GaAs (gallium arsenide), Se_As-O_As complex, charge +1, spin 1/2, about Cs symmetry, nucleus: As with 4 Ga at 2.43 to 2.46 Å, 6.32 Å from the atom with the most spin by DD-PBE0 on HSE06 geometries (remark: this charge is never the stable one; rough, as it's sensitive to the k-mesh) => ⁷⁵As nuclear quadrupole coupling constant 19.2 MHz